r2SCAN+rVV10 predicts that the band of the antisymmetric Si-C stretch of CH3 bonded to Si (mixed with the rock of CH3 bonded to Si; one mode per cell) at the reacting site after the step SiMe3Cl → SiMe3* + Cl* on clean α-Al2O3(0001) surface (supercell cross-section 1.4 nm²) (remark: other bonds also changed, which the equation doesn't show; the product may have lower forms) has a bond length averaged over the stretching bonds of 1.851 Å, an axial component of the bond's Cartesian interatomic force constant of 15.6 eV/Å² and a proportion of the band due to the named motion of 48 %.
r2SCAN+rVV10 gives the band of the C-C stretch of CH3 bonded to C (mixed with the rock of CH3 bonded to C; the 3rd highest in wavenumber of 3 such; one mode per cell) at the reacting site after the step O-H* + Hf(NEtMe)4 → O-Hf(NEtMe)3* + HNEtMe on Ge(100)-(2×1) surface made up of H–Ge–Ge–OH dimers with all OH groups on one side of the row (supercell cross-section 1.3 nm²) (remark: the product may have lower forms) a bond length averaged over the stretching bonds of 1.519 Å, an axial component of the bond's Cartesian interatomic force constant of 18.8 eV/Å² and a proportion of the band due to the named motion of 20 %.
DFT-PBEsol gives the band of the O-H stretch of hydrogen-bonded OH bonded to Si (2 modes per cell) at the reacting site before the step O-H* + SiMe3(NMe2) → O-SiMe3* + HNMe2 on β-Si3N4(0001) with surface densities of 6.0 nm⁻² for OH and 6.0 nm⁻² for NH (supercell cross-section 1.5 nm²) a bond length averaged over the stretching bonds of 0.995 Å.
rev-vdW-DF2 predicts that the band of the C-C stretch of CH bonded to two C and Pt (mixed with the bend of CH bonded to two C and Pt; the 3rd highest in wavenumber of 3 such; one mode per cell) at the reacting site after the step Pt(MeCp)Me3 → C9H15Pt* + H* (Pt(MeCp)Me3 dissociates at a C-H bond of the ring's methyl) on bare Ir(111) (1.0 nm² cell) (remark: the product may have lower forms) has a bond length averaged over the stretching bonds of 1.469 Å.
r2SCAN+rVV10 gives the band of the symmetric N-H stretch of NH2 bonded to Mo and N (one mode per cell) at the reacting site after the step N2H4 → NHNH2* + H* (N2H4 dissociates at a bond to H) on Mo(110)-(2×1)-O surface, 0.5 ML O in threefold hollows (supercell cross-section 1.1 nm²) (remark: the product may have lower forms) a bond length averaged over the stretching bonds of 1.022 Å and an axial component of the bond's Cartesian interatomic force constant of 38.0 eV/Å².
DFT-PBEsol predicts that the band of the Ga-O stretch of O bonded to Ga and Zn (mixed with the motion of the slab's own bonds; Zn-O stretch of O bonded to Ga and Zn; one mode per cell) at the reacting site after the step O-H* + O-ZnEt* → (O)2Zn* + C2H6 (earlier: ZnEt2 binds at O-H and loses Et as C2H6) on amorphous InGaZnO4 with 6.9 OH/nm² (supercell cross-section 1.2 nm²) (remark: one small patch, and a learned potential made the glass; the product may have lower forms) has a bond length averaged over the stretching bonds of 1.826 Å.
r2SCAN+rVV10 predicts that the band of the symmetric Mo-O stretch of O bonded to Ga and Mo (one mode per cell) at the reacting site after the step MoO2Cl2 → MoO2Cl* + Cl* on pristine GaAs(110) (supercell cross-section 1.4 nm²) (remark: the product may have lower forms) has a bond length averaged over the stretching bonds of 1.729 Å and an axial component of the bond's Cartesian interatomic force constant of 37.0 eV/Å².
DFT-PBEsol gives the band of the O-H stretch of OH bonded to Si (one mode per cell) at the reacting site after the step Hf-O-H* + ZrCl4 → Hf-O-ZrCl3* + HCl (earlier: HfCl4 binds at O-H and loses Cl as HCl, then H2O replaces the grafted group's Cl with OH, releasing HCl (three times)) on α-cristobalite SiO2(101) with 4.9 single silanols per nm² (1.6 nm² cell) (remark: the product may have lower forms) a bond length averaged over the stretching bonds of 0.975 Å.